Calculated properties

Pt3S2Te2Se2, nanosheet, +2% biaxial strain in its plane
functional: PBE0@PBE
calculated band gap: 2.1 eV